Calculated properties

Mn$_2$FeN$_3$ (space group P6$_3$/mmc) by DFT-r2SCAN -> bulk modulus B 181 GPa
Tc3Co (space group Pmmn) by DFT-r2SCAN -> bulk modulus B 294 GPa
NiGeSb$_2$ (space group P2$_1$/c) by DFT-r2SCAN -> bulk modulus B 88 GPa
NaLaO(SO$_4$) (space group P2$_1$/c) by DFT-r2SCAN -> bulk modulus B 74 GPa